DFT results

With DFT-PBEsol, we obtain for a zirconium-on-vanadium substitution (Zr_V) in Ta2VMoC2 (P3m1) (1 in 4) a substitutional energy of 0.08 eV.